First-principles data

According to r2SCAN meta-GGA, CrB-type MoB (100) (slab thickness = 9.4 Å) has a surface energy per unit area of 3.87 J/m^2.